{"compound": "wurtzite cadmium oxide", "experimental value": "CdO (Fm-3m): optical gap = 2.3 eV (undoped)", "method": "HSE06", "calculated electronic band gap [eV]": 1.12}